Computed values

At the GGA-PBEsol level, LiCuAl2Se4 (I-42m) shows a cell volume per atom of 21.8 Å³/atom.

According to GGA-PBEsol, MnW3B8 (Pm) has a net magnetization of 0.06 μB/atom.